Calculated properties

We ran r2SCAN molecular dynamics on the recoil ejection of Ru from the surface of uncovered Ru(101̄0) substrate (θ = 50° from the outward normal, φ random over open azimuths, highest atom Ru with 8 Ru-Ru surface bonds, E_R = 17.2 eV, 0.92 nm² cell, T = 0 K, one trajectory) and found that its backward pull on the Ru atom 132.71 fs into the trajectory is 1.44 eV/Å, its backward pull on the Ru atom 177.47 fs into the trajectory is 0.46 eV/Å and its backward pull on the Ru atom 234.12 fs into the trajectory is 0.26 eV/Å.